Computed values

Calculations on LuNiC2 (P4/nmm) with r2SCAN+rVV10 yield a volume of 10.8 Å3/atom. With MACE-MPA-0 (machine-learned potential), we obtain for Ti4Si2SnPb (P2/m) an isotropic shear modulus μ (Hill approximation) of 18.62 GPa, an isotropic Young's modulus in the Voigt–Reuss–Hill (VRH) scheme of 51.58 GPa, a Poisson's ratio (Voigt–Reuss–Hill average) of 0.385, a longitudinal sound velocity v_l (polycrystalline) of 3.984 km/s, a transverse elastic wave velocity in the polycrystal of 1.721 km/s and an elastic-constant Debye temperature T_D of 217.2 K. With LAK, we obtain for MoSn2O6 (P4_2/mnm) a net magnetic moment μ of 0.22 μB/atom. With r²SCAN, we obtain for La2Mo2C3 (C2/m) (+3% biaxial strain in the (100) plane, other dimensions held) a mean nearest-neighbour distance of 2.247 Å, a shortest La–X distance (X in the first shell) of 2.613 Å and a longest center-to-vertex distance in the La coordination polyhedron of 2.860 Å. Calculations on Zr3TiO8 (I-42m) (+1.6% biaxial strain in the (001) plane) with r²SCAN (remark: doubtful) yield an orientationally averaged effective hole mass (harmonic average) of 1.734 m₀. Calculations on Fe2Pd3Ni3 (Pm) (+1.5% biaxial strain in the (001) plane) with PBEsol+SOC yield a density of states within about 0.2 eV of the Fermi energy of 1.080 states/eV per atom, a maximum site-projected spin moment of 2.784 μ_B and a largest magnitude of the atomic orbital moment μ_L of 0.066 μ_B. Calculations on Al2GaPAs2 (Imm2) with MACE-MPA-0 (machine-learned potential) (remark: without LO-TO splitting) yield a maximum zone-center phonon frequency (no LO-TO splitting) of 396 1/cm. Calculations on gray As (R-3m) (+1.5% uniaxial strain along [11-20]) with HSE06+D3(BJ) yield a total energy per atom referenced to zero strain of 1.695 meV/atom and a σ_uniaxial (tensile > 0) of 1.891 GPa. With r²SCAN, we obtain for YGaB2O6 (R-3) a conduction-band effective mass of 0.66 m₀. With LDA (VWN), we obtain for S (I4/mmm) a density of states within about 0.2 eV of the Fermi energy of 0.328 states/eV per atom and a Fermi velocity averaged over the Fermi surface of 8.754 10⁵ m/s. With r²SCAN, we obtain for CsLaOTe (R3m) a volume of 30.3 Å3/atom. Calculations on TiNb2WCo2 (I4mm) (-1.5% biaxial strain in the (001) plane) with HISS yield a calculated E_gap of 0.00 eV. With WC, we obtain for BaCu (Pnma) (remark: doubtful: it includes the strain energy of another functional's geometry) an E_f of 0.03 eV/atom. With r²SCAN, we obtain for Mn5FePt2Ni8 (P-1) (-2% biaxial strain in the (001) plane) (remark: doubtful: this method may have relaxed the cell to another structure than the given one) a volume of 12.1 Å3/atom. Calculations on CsNaOsO4 (I-4) (+1% uniaxial strain along [001]) with PBEsol yield a total energy per atom referenced to zero strain of 0.053 meV/atom and a σ_uniaxial (tensile > 0) of 0.166 GPa. Calculations on Sr4PdAg3 (R-3m) with HSE06 yield a lowest optical phonon frequency at Γ (imaginary shown as negative) of 43.49 1/cm. Calculations on C7H7Cl2CuN7 (P-1) (at 3 GPa) with rVV10 yield a maximum site-projected spin moment of 0.512 μ_B. With r²SCAN, we obtain for CoIr4Zn (P4/mmm) (on the lattice of CoPt4Zn) (remark: doubtful) an atomic orbital magnetic moment (most magnetic element) of 0.083 μ_B. Calculations on Sn3GeTe4 (P2/c) with PBEsol yield an E_f of -0.23 eV/atom. Calculations on ZnAl2GeN4 (I-42m) with PBEsol yield an isotropic shear modulus μ (Hill approximation) of 108.4 GPa, an isotropic Young's modulus in the Voigt–Reuss–Hill (VRH) scheme of 273.9 GPa, a c11 of 278.1 GPa, a c12 of 149.0 GPa and a c13 of 153.2 GPa. With MACE-MPA-0 (machine-learned potential), we obtain for La4Ag3Au (P4/mmm) (at 2 GPa) a volume of 26.9 Å3/atom. Calculations on Mn2Co3PtNi2 (Pmm2) with MACE-MPA-0 (machine-learned potential) yield a lowest optical phonon frequency at Γ (imaginary shown as negative) of 111.3 1/cm. Calculations on Zr2NbSnS8 (P2/m) with HSE06+D3(BJ) yield an E_f of -1.33 eV/atom. With TPSS, we obtain for FeRh4Si2 (R-3m) a density of states within about 0.2 eV of the Fermi energy of 0.301 states/eV per atom, a DOS spin polarization near E_F of 18.78 % and a maximum site-projected spin moment of 3.057 μ_B.